ωB97X-D3(BJ) run on reactant adduct of the vapor-phase abstraction step Nb(CH₃O)₅ + O → Nb(CH₃O)₄(HCHO) + OH, spin multiplicity 3 finished: excess of spin-up over spin-down electrons on the first reactant's atoms = 0.80